Computed values

| Compound | Space group | Method | Remark | Bulk modulus [GPa] |
|---|---|---|---|---|
| PtCo₂Pd | P4mm | PBEsol | - | 237 |
| Hf₂Nb₂CN₃ | Pmmm | PBEsol | - | 299 |
| TiRh₅ | Cmmm | MACE-MPA-0 (machine-learned potential) | - | 248 |
| In5Ga2As3Bi4 | R3m | PBEsol | - | 43 |
| Mo₂Ni | I4/mcm | BEEF-vdW | - | 235 |
| Ag3Al5 | P2/m | HSE06 | - | 87 |
| Mg3Cd3SeTe5 | P3m1 | PBEsol | - | 40 |
| Hf3Bi | Pm-3n | PET-OMAD-S (machine-learned potential) | - | 108 |
| Mn4Zn3GaPb4 | Amm2 | PET-OMat-S (machine-learned potential) | not the ground state | 42 |
| Te₅Se | P1 | PBEsol | - | 35 |
| Ni₂CuAl | I4̄m2 | PET-OMat-S (machine-learned potential) | - | 164 |
| Zr₂PdGa | P4/mmm | SevenNet-l3i5 (machine-learned potential) | doubtful: it relaxed to a cell whose proportions differ from the given one's by over 8% | 123 |
| Sc₂SnTe₄ | Cmmm | PET-OMat-S (machine-learned potential) | - | 43 |
| GaAlSb2 | P-4m2 | r²SCAN | - | 55 |
| Mg2ScCu3 | P4/mmm | SG4 | - | 80 |
| Al₅N₂SbP₂ | Cm | MACE-MPA-0 (machine-learned potential) | - | 99 |